## NiIrZrCd [F-43m, cubic]
optB86b-vdW results
E_form: -0.39 eV per atom

## ordered NaIn0.5Al0.5Se2 [I-4, tetragonal]
AM05 results
remark: doubtful: it includes the strain energy of another functional's geometry
E_form: -0.88 eV per atom

## Zn2BeO3 [Imm2, orthorhombic]
optB86b-vdW results
E_form: -2.00 eV per atom

## ordered Mg0.5Zn0.5Se [I-42d, tetragonal]
DFT-LDA results
remark: doubtful: it includes the strain energy of another functional's geometry
E_form: -0.93 eV per atom

## WMoPt4 [P4/mmm]
optB88-vdW results
E_form: -0.32 eV per atom

## Nb6WAl [Cmmm]
PET-MAD-S 1.6 (machine-learned potential) results
E_form: -0.11 eV per atom

## ordered Mg0.5Cd0.25Zn0.25Te0.5Se0.5 [Pmm2, orthorhombic]
DFT-LDA results
E_form: -0.70 eV per atom

## ZnHg3Se4 [Cm]
DFT (PBEsol) results
E_form: -0.30 eV per atom

## NbMoPt4 [Pmmm]
optB86b-vdW results
remark: doubtful: it includes the strain energy of another functional's geometry
E_form: -0.56 eV per atom

## RhAu3 [Pm-3m]
MS2 results
E_form: 0.17 eV per atom

## VHfI6 [P-31m, trigonal]
PET-OMat-S+D3(BJ) (machine-learned potential) results
remark: not the ground state
E_form: -1.06 eV per atom

## SnCa2SrO [P4/mmm, tetragonal]
LAK results
E_form: -1.65 eV per atom

## ordered Zn0.5Cd0.5S0.25Se0.25Te0.5 [Fmm2, orthorhombic]
hybrid DFT (HSE06) results
E_form: -0.68 eV per atom

## La2Pd2SnAs [P-6m2]
DFT (r2SCAN) results
E_form: -1.16 eV per atom

## Pd2ZrAg [P4/mmm, tetragonal]
SevenNet-l3i5 (machine-learned potential) results
E_form: -0.50 eV per atom

## MgRhCuSn [F-43m]
rev-vdW-DF2 results
E_form: -0.32 eV per atom

## ordered Rb0.5Na0.5SnCl3 [R3, rhombohedral]
rSCAN results
remark: doubtful: it includes the strain energy of another functional's geometry
E_form: -1.52 eV per atom

## In3AlP3Bi [R3m]
DFT (PBEsol) results
E_form: -0.13 eV per atom

## ordered AgZnInSe2.5S0.5 [P1, triclinic]
SevenNet-0+D3(BJ) (machine-learned potential) results
E_form: -0.48 eV per atom

## ZnAg2GeS4 [I-42m, tetragonal]
DFT-LDA results
E_form: -0.43 eV per atom
measured: ZnAg2GeS4 (phase not stated): formation enthalpy = -449.2 kJ/mol (298.15 K, from equilibrium with GeS, GeS2 and ZnS, extrapolated from about 500 K, EMF of galvanic cells)

## ordered In0.5Ga0.25Al0.25Sb [P-4m2, tetragonal]
r²SCAN+rVV10 results
remark: doubtful: it includes the strain energy of another functional's geometry
E_form: -0.19 eV per atom

## Ti2YN3 [I4/mmm, tetragonal]
hybrid DFT (HSE06) results
E_form: -1.61 eV per atom

## AlZn3La [I4mm, tetragonal]
DFT (r2SCAN) results
E_form: -0.42 eV per atom

## Au5Ca [P6/mmm, hexagonal]
MS-B86bl results
E_form: -0.46 eV per atom

## MgCaO2 [P4/nmm, tetragonal]
DFT (PBEsol) results
E_form: -2.70 eV per atom

## Sn3ZrTeSe7 [Pm, monoclinic]
hybrid DFT (HSE06) results
remark: doubtful: it includes the strain energy of another functional's geometry
E_form: -0.54 eV per atom

## SnGaZn4Sr2Ge2 [Amm2, orthorhombic]
DFT (PBEsol) results
E_form: -0.39 eV per atom

## Hf4ZnO2S [P-6m2]
MACE-MPA-0 (machine-learned potential) results
E_form: -1.53 eV per atom

## CdBeSi2P4 [I-4, tetragonal]
PET-OMat-S (machine-learned potential) results
E_form: -0.26 eV per atom

## ordered Hg0.75Zn0.25Se0.25Te0.75 [Cm, monoclinic]
r²SCAN+rVV10+SOC results
remark: doubtful: it includes the strain energy of another functional's geometry
E_form: -0.28 eV per atom

## SnAlGe2C3N [Pm, monoclinic]
PET-OMat-S (machine-learned potential) results
E_form: 0.18 eV per atom

## CuPt2Ti [I4/mmm, tetragonal]
PET-OMAD-S (machine-learned potential) results
E_form: -0.77 eV per atom